First-principles data

## Cd$_2$SSe (P4/mmm)
PBEsol results
remark: doubtful
near-Fermi-level density of states (DOS, window half-width ≈ 0.4 eV): 0.129 states/eV per atom

## rock-salt SrTe (Fm-3m), (110) surface, 18.7 Å film
PBEsol results
VBM depth below vacuum: 4.17 eV

## LaCu$_2$ (P6/mmm)
PBE+D3(BJ) results
calculated E$_{gap}$: 0.00 eV

## Ga$_5$AlSb$_6$ (C222)
PBE+D3(BJ) results
remark: doubtful: it includes the strain energy of another functional's geometry
enthalpy of formation: -0.11 eV atom⁻¹

## orthorhombic CuS (Cmcm)
PBE results
enthalpy of formation: -0.20 eV atom⁻¹
experimental value: CuS (hexagonal, P63/mmc): formation enthalpy -53 kJ/mol

## AgGaNBr (R3m), (11-20) surface, 8.3 Å film
PBEsol results
VBM depth below vacuum: 6.22 eV

## InGa7As8 (P1), Se substituting for As (site 5 of 8), 1 in 16
PBEsol results
a: 4.066 Å
unit-cell parameter b: 7.762 Å
lattice parameter c: 12.56 Å
⟨d⟩ from the doped site to its 4 NNs: 2.590 Å
volume change per atom: 0.987 %

## indium nitride, (10$\bar{1}$0) facet, film 12.4 angstroms in thickness
r2SCAN results
calculated E$_{gap}$: 0.35 eV
experimental value: bulk InN (wurtzite, P63mc): band gap 0.7 eV (298 K, approximate)

## gallium arsenide (P3m1), Si-for-Ga substitution (Si$_{\mathrm{Ga}}$), substituted fraction x = 1/18
PBE results
a: 4.085 Å
lattice parameter c: 6.664 Å
⟨d⟩ from the doped site to its 4 NNs: 2.425 Å
volume change per atom: 0.482 %

## thortveitite-type magnesium pyroarsenate (C2/m), (110) facet, film 5.2 angstroms in thickness
PBE results
VBM depth below vacuum: 7.64 eV

## Mn$_3$NiF$_8$ (P2/m)
PBEsol results
largest local spin magnetic moment μ$_{spin}$: 4.410 Bohr magnetons

## Cd$_2$AsCl (P3m1), (11$\bar{2}$0) facet, film 4.5 angstroms in thickness
MACE-MPA-0 (machine-learned potential) results
surface energy: 0.08 J m⁻²

## AlB2-type tantalum diboride (P6/mmm)
PBE results
near-Fermi-level density of states (DOS, window half-width ≈ 0.4 eV): 0.315 states/eV per atom

## PdNiSi2 (P21/m), (010) surface, 6.8 Å film
PBEsol results
mean nearest-neighbor separation: 2.272 Å
slab thickness between the outermost nuclei: 4.960 Å
minimum nearest-neighbour distance: 2.199 Å

## Sr$_2$ZrTiO$_6$ (I4/m), (100) facet, film 8.4 angstroms in thickness
PBEsol results
VBM depth below vacuum: 6.09 eV

## TiMo2TaS8 (Pmm2), Cl substituting for S (next to 1 Mo and 2 Ti), 1 in 32
r²SCAN+D3(BJ) results
a: 3.238 Å
unit-cell parameter b: 12.17 Å
lattice parameter c: 5.660 Å
⟨d⟩ from the doped site to its 3 NNs: 2.501 Å
volume change per atom: 0.131 %